The (0001) surface of Sc4Ir3 (space group R-3m) (7.3 Å film) was studied in HSE12s, where its electron work function equals 2.9 eV.

the MgPd6Zn5 (010) surface (space group Cmmm) (18.4 Å thick film) was studied in DFT-PBEsol, where its electron work function equals 4.5 eV.

the HfPd4Au4 (001) surface (space group I4/mmm) (3.9 Å thick film) was studied in DFT (r2SCAN), where its electron work function equals 4.9 eV.

The (110) surface of MgPtAgGa (space group F-43m) (8.9 Å film) was studied in DFT-PBEsol, where its electron work function equals 4.5 eV.

the RuIrCuAl (110) surface (space group P4mm) (6.1 Å thick film) was studied in HISS+SOC, where its electron work function equals 4.9 eV.

the PdAuSn6Sb2 (100) surface (space group C2) (17.4 Å thick film) was studied in DFT-PBEsol (remark: doubtful: the cells may differ in a second way, such as a distortion that only some of them made, so their differences needn't come from the stated change), where its electron work function equals 4.3 eV.

Within DFT (LDA), the NbGeAs (100) surface (space group P4/nmm) (10.7 Å thick film) is found to have an electron work function of 4.7 eV.

Within DFT (LDA), a sheet of Ni2BiS (space group Pmma) (1 layer) is found to have an electron work function of 4.4 eV.

Within DFT (r2SCAN), the Ta3NbV (010) surface (space group C2/m) (6.8 Å thick film) is found to have an electron work function of 4.8 eV.

The (001) surface of Sr4Ag (space group I4/m) (8.1 Å film) was studied in DFT (r2SCAN), where its electron work function equals 2.6 eV.

the Mg4La2PtAg (010) surface (space group Amm2) (4.4 Å thick film) was studied in r²SCAN+SOC, where its electron work function equals 3.1 eV.

the Tb2B2C3 (100) surface (space group Cmmm) (6.6 Å thick film) was studied in DFT-PBEsol, where its electron work function equals 3.4 eV.

Within rev-vdW-DF2, a (100) slab of Ba3Al2Sn2 (~11 Å thick, outermost Al replaced by Cd) is found to have an electron work function of 3.2 eV.

Within DFT-PBEsol, the Pd2AgSn8 (100) surface (space group C2/m) (8.2 Å thick film) is found to have an electron work function of 4.3 eV.

the Mg5Pd4Ni (101) surface (space group P4/mmm) (11.8 Å thick film) was studied in HISS (remark: doubtful), where its electron work function equals 3.7 eV.

Within BEEF-vdW, the LuIrSn (10-10) surface (space group P-62m) (6.4 Å thick film) is found to have an electron work function of 3.9 eV.

A (110) slab of Pd3In2Sb (thickness ≈ 12 Å, indices referred to the ordered cell, Tl substituted for the outermost In) was studied in rVV10, where its electron work function equals 4.5 eV.

the ScNi2Sb (110) surface (space group Fm-3m) (6.5 Å thick film) was studied in DFT-PBEsol, where its electron work function equals 4.0 eV.

Within HSEsol, the LuRe2 (10-10) surface (space group P63/mmc) (9.2 Å thick film) is found to have an electron work function of 3.4 eV.

the YRh2GaSi (100) surface (space group P4/nmm) (4.1 Å thick film) was studied in AM05, where its electron work function equals 3.8 eV.

the MoCo5 (10-10) surface (space group P-62m) (11.3 Å thick film) was studied in DFT-PBEsol, where its electron work function equals 4.6 eV.

The (010) surface of Zr2ZnSi (space group Amm2) (5.7 Å film) was studied in r²SCAN+D3(BJ), where its electron work function equals 3.9 eV.

Within DFT-PBEsol, the (110) surface of La8AgCu2 (space group C2/m) (14.9 Å film) is found to have an electron work function of 2.8 eV.

Within HLE17, a (100) slab of TaIr2Ga (~8 Å thick ({110} of the parent tetragonal lattice), outermost Ga replaced by In) is found to have an electron work function of 5.1 eV.